DFT results

wurtzite AlN (P63mc), Pt(Al) center, net spin 1 μB at charge +2 and 2 μB at charge +1 by HISS + one-dimensional multiphonon theory with HSE06 coupling (remark: from an extrapolated curve; other routes probably dominate; such values missed their lab check badly, and real capture can be far faster) → σp(T = 300 K) for direct multiphonon capture of a hole at a defect of charge +1 1.1e-21 cm²
ZrHfO4 (Pc), N(O) center, on the O site with 1 Hf + 2 Zr neighbours at a mean 2.11 Å, net spin 0 μB at charge +3 and 1 μB at charge +2, in a metastable form at charge +2 by r²SCAN + one-dimensional multiphonon theory with HSE06 coupling (remark: it has rearranged away from the named sites; the carrier changes its orbital on the way; one vibration describes it poorly; the host also self-traps holes; such values missed their lab check badly, and real capture can be far faster) → σp(T = 300 K) for direct multiphonon capture of a hole at a defect of charge +2 1e-23 cm²
monoclinic HfO2 (P21/c), C(O)–Sn(Hf) pair, on the O site with 3 Hf neighbours at a mean 2.08 Å, net spin 0 μB at charge +2 and 1 μB at charge +1, in a metastable form at charge +2 by r²SCAN + one-dimensional multiphonon theory with HSE06 coupling (remark: a lower electronic state was found; one charge is never the lowest (negative U); from an extrapolated curve; other routes probably dominate; such values missed their lab check badly, and real capture can be far faster) → σn (direct multiphonon, 300 K, q = +2) 3.2e-19 cm²
β-Ga2O3 (C2/m), S on O's site next to a vacancy of Ga, on the Ga site with 4 O neighbours at a mean 1.84 Å and the O site with 3 Ga neighbours at a mean 1.87 Å, net spin 1 μB at charge 0 and 0 μB at charge -1 by HSE06 + one-dimensional multiphonon theory (remark: the same atoms are lower as another defect; such values missed their lab check badly, and real capture can be far faster) → σn (direct multiphonon, 300 K, q = 0) 1.9e-16 cm², σn (direct multiphonon, 150 K, q = 0) 3.3e-16 cm², σn (direct multiphonon, 450 K, q = 0) 1.4e-16 cm², electron capture coefficient Cn at 300 K by direct multiphonon capture, initial charge state 0 4.4e-09 cm³/s, Ea of the electron capture cross section around 300 K, defect initially in charge state 0 -0.02 eV
alpha-Al2O3 (R-3c), Bi on Al's site, net spin 1 μB at charge -1 and 0 μB at charge -2 by HSE06 + one-dimensional multiphonon theory (remark: such values missed their lab check badly, and real capture can be far faster) → σn (direct multiphonon, 300 K, q = -1) 1.8e-18 cm², σn (direct multiphonon, 150 K, q = -1) 3.4e-19 cm², σn (direct multiphonon, 450 K, q = -1) 4.1e-18 cm², electron capture coefficient Cn at 300 K by direct multiphonon capture, initial charge state -1 3.4e-11 cm³/s, Ea of the electron capture cross section around 300 K, defect initially in charge state -1 0.06 eV
c-In2O3, Zn(In) center, on the In site with 6 O neighbours at a mean 2.19 Å, net spin 1 μB at charge 0 and 0 μB at charge -1, in a metastable form at charge 0 by HISS + one-dimensional multiphonon theory with HSE06 coupling (remark: the same atoms are lower as another defect; the carrier changes its orbital on the way; the host also self-traps holes; from an extrapolated curve; near or past the s-wave limit, so it only shows fast capture; such values missed their lab check badly, and real capture can be far faster) → σp(T = 300 K) for direct multiphonon capture of a hole at a defect of charge -1 1.2e-11 cm²
4H-SiC (P63mc), P(Si)–Va(C) pair, on the hexagonal site of Si and the quasi-cubic site of C, net spin 1 μB at charge 0 and 0 μB at charge -1 by r²SCAN + one-dimensional multiphonon theory with HSE06 coupling (remark: such values missed their lab check badly, and real capture can be far faster) → σn (direct multiphonon, 300 K, q = 0) 7e-15 cm²
beta-Si3N4 (P63/m), O(N)–H(i) pair, on the N site with 3 Si neighbours at a mean 1.74 Å, net spin 1 μB at charge -1 and 0 μB at charge -2, in a metastable form at charge -1 by HSE06 + one-dimensional multiphonon theory (remark: one charge is never the lowest (negative U); it has rearranged away from the named sites; the pair isn't bound at some charges; one vibration describes it poorly; other routes probably dominate; depends on where the coupling is taken; such values missed their lab check badly, and real capture can be far faster) → σp(T = 300 K) for direct multiphonon capture of a hole at a defect of charge -2 6.7e-23 cm², σp(T = 150 K) for direct multiphonon capture of a hole at a defect of charge -2 5.3e-23 cm², σp(T = 450 K) for direct multiphonon capture of a hole at a defect of charge -2 1.6e-22 cm², hole trapping coefficient at 300 K via direct multiphonon emission, trap charge state -2 prior to capture 7.7e-16 cm³/s, activation energy of the hole capture cross section near 300 K for charge state -2 0.03 eV